DD-r²SCANH predicts that SrZrF6 (P312) has a calculated band gap Eg of 13.49 eV.